{"compound": "V4CaO10", "space_group": "#2", "system": "temperature: 300", "method": "Boltzmann equation in r2SCAN+U", "remark": "without scattering by spins", "r2SCAN+U BTE lattice thermal conductivity κ_lat at 300 K, averaged over x, y and z [W m⁻¹ K⁻¹]": 4.42, "lowest directional κ_L at 300 K (r²SCAN+U) [W m⁻¹ K⁻¹]": 2.36, "maximum-to-minimum directional phonon thermal conductivity ratio at 300 K from r²SCAN+U": 2.54}